Simulation summary

gaseous Ta(NtBu)(NEtMe)3⁺, doublet, cation of: (tert-butylimido)tris(ethylmethylamido)tantalum (TBTEMT) by ωB97X-D3(BJ) → q_Hirshfeld(Ta) 0.69 e, net Hirshfeld charge on the t-butylimido ligand -0.11 e, least positive Hirshfeld charge on one ethylmethylamido ligand 0.01 e, most positive Hirshfeld charge on one ethylmethylamido ligand 0.37 e, Hirshfeld spin population ρ_spin(Ta) -0.07, Hirshfeld spin population on the NtBu ligand 0.27
dissociation of adsorbed HCOOH into adsorbed COOH and H on CH2CHCH2-precovered Rh(111) (3.0 CH2CHCH2 per nm²), supercell area of 1.01 nm² by rev-vdW-DF2 → TS C···H distance (bond cleavage) 1.17 Å, magnitude of the TS imaginary frequency with the slab atoms held fixed 290 1/cm, net adsorbate charge at the transition state from Bader analysis -0.34 e, ZPVE correction to the forward barrier height -0.06 eV
Si cluster model Si(SiH3)(OH)2-H undergoing Si-H oxidation by peroxyacetic acid in water, extra explicit H2O: 3, etchant: 1 mol/L, reaction type: multistep oxidation by ωB97M-V/SMD//B3LYP-D4 (remark: this method missed its lab check) → electronic energy of the post-reactive complex measured from the reactants at infinite separation -504.6 kJ mol⁻¹
SiC (P63mc), recoiling Si atom, 4H polytype, on one of the polytype's inequivalent sites, bonded to 4 C, 192-atom cell at 0 K, kicked along [0.71 0.07 -0.78 1], 22° from pointing at a bonded neighbour, on a line that passes 0.7 Å from the C atom 1.8 Å ahead by r2SCAN molecular dynamics (remark: not checked against measurements) → TDE for any surviving defect 64.5 eV, displacement threshold energy E_d for creating a Frenkel pair of any atom 64.5 eV